Computed values

We ran PET-MAD-S 1.6 (machine-learned potential) on Ge₄SSe₂Te (No. 123) and found that its average volume per atom is 23 Å³/atom. When Sr3Cd2SnGe (C2/m) is calculated with PBEsol (remark: doubtful: it relaxed to a cell whose proportions differ from the given one's by over 8%), the mean density of states in a window of roughly ±0.4 eV centred on E_F is 0.575 states/eV per atom and the energy difference ΔE with respect to the Imm2 ordered configuration is -2.379 meV atom⁻¹. We ran PBEsol on Sr₂RhCoN (No. 123) and found that its average volume per atom is 21 Å³/atom. When RbNbP₂O₈ (No. 12) is calculated with AM05, the average volume per atom is 16 Å³/atom. When chalcopyrite CuAlSe2 (I-42d) (+3% biaxial strain in the (100) plane) is calculated with MACE-MPA-0 (machine-learned potential), the strain-induced change in total energy is 8.755 meV atom⁻¹ and the half-trace of the in-plane stress tensor (compression negative) is 2.010 GPa. Experiment gives unstrained MnAl3 (phase not stated) a band gap of 0 eV (metallic, no gap). We ran MN15-L on MnAl₃ (No. 136) ((001) biaxial strain, ε_∥ = +1.6%, ε_⊥ = 0) and found that its calculated energy gap is 0.0 eV. When C₂H₈N₄O₃ (No. 14) (P = 1 GPa) is calculated with TASK (remark: doubtful), the electron effective mass m* is 4.22 m_e. We ran mBEEF on Co₂PdSiO₄ (No. 42) ((001) biaxial strain, ε_∥ = +3%, ε_⊥ = 0) and found that its total magnetic moment per atom is 0.8 μB per atom. When orthorhombic MgSiN₂ (No. 33) (-0.8% uniaxial strain parallel to [001]) is calculated with mBJ, the electron effective mass m* is 0.39 m_e. When Cu₄ZnCdSi₂S₄Se₄ (No. 1) (+0.5% uniaxial strain parallel to [010]) is calculated with PBEsol, the m_h* (harmonic average over directions) is 0.348 m_e, the strain-induced change in total energy is 0.114 meV atom⁻¹ and the uniaxial stress σ (positive in tension) is 0.419 GPa. When LaZr₂Pb (No. 63) (in the unit cell of LaZr₂Sn) is calculated with MACE-MPA-0 (machine-learned potential), the bulk elastic modulus is 67 GPa. We ran PBEsol on Li₂CrBr₅ (No. 8) (remark: doubtful) and found that its m_h* (harmonic average over directions) is 3.795 m_e.